Computed values

HfNbAlC (P-3m1), neutral Hf-on-Nb antisite, 32-atom cell; r2SCAN+SOC; DOS within ~0.4 eV of EF 0.325 states/eV per atom